DFT results

| crystal | symmetry | case | method | remark | result |
|---|---|---|---|---|---|
| InGaP2 | P3m1, #156 | uniaxial ε_[0001] = +1.6%, ε_⊥ = 0 | DFT (LDA) | - | strain energy per atom 2.830 meV/atom; stress along the uniaxial loading direction (positive for tension) 2.617 GPa |
| Fe2Si3 | P-4c2, #116 | uniaxial ε_[100] = +1.5%, ε_⊥ = 0 | DFT-PBEsol | doubtful | strain energy per atom 2.362 meV/atom |
| MgZnPI | P3m1, #156 | ε_biax = +0.8% in the (0001) plane | DFT-PBEsol | - | strain energy per atom 0.970 meV/atom; mean in-plane stress σ_∥ (positive = tensile) 0.758 GPa |
| MnFe2Al | R-3m | -2% biaxial strain in the (11-20) plane | SevenNet-l3i5+D3(BJ) (machine-learned potential) | - | strain energy per atom 11.12 meV/atom; mean in-plane stress σ_∥ (positive = tensile) -8.301 GPa |
| WS2 | P63/mmc, #194 | ε_biax = +1.2% in the (0001) plane | PET-OMat-S+D3(BJ) (machine-learned potential) | - | strain energy per atom 4.223 meV/atom; mean in-plane stress σ_∥ (positive = tensile) 3.145 GPa |
| Fe4CoPt3 | I4/mmm, #139 | (001)-plane biaxial strain: +2.4%, cell clamped out of plane | PET-OMat-S (machine-learned potential) | - | strain energy per atom 17.24 meV/atom; mean in-plane stress σ_∥ (positive = tensile) 8.524 GPa |
| ZnSnO3 | R3c | -2.4% biaxial strain in the (0001) plane | PET-OMAD-S (machine-learned potential) | - | strain energy per atom 13.42 meV/atom; mean in-plane stress σ_∥ (positive = tensile) -7.967 GPa |
| InGaS3 | R3c | +1.6% biaxial strain in the (0001) plane, other dimensions held | PET-OMAD-S (machine-learned potential) | - | strain energy per atom 6.331 meV/atom; mean in-plane stress σ_∥ (positive = tensile) 3.057 GPa |